First-principles data

At the CCSD(T)//PBE0-D3(BJ) level, the gas-phase reaction GaH2(iBu) → GaH + isobutane (remark: not checked against measurements) shows a H_TS − H_reactants at 298 K, single step of 254.1 kJ mol⁻¹.
According to DFT (r2SCAN), an O atom (bonded to 2 In and 2 Ga; 3.72 Å from the defect) at an O vacancy (charge +2; the missing O was bonded to 2 In, 1 Ga and 1 Zn; nearest metals In at 2.2 Å, Ga at 2.3 Å, In at 2.3 Å, Zn at 2.9 Å and Zn at 3.4 Å) in amorphous In-Ga-Zn oxide (In:Ga:Zn = 2:1:3) (remark: such values missed their lab check; a learned potential made the glass; includes a lasting rearrangement of the glass) has a ¹⁷O NMR quadrupolar coupling parameter C_Q of -1.66 MHz and an electric-field-gradient (EFG) asymmetry η of 0.86.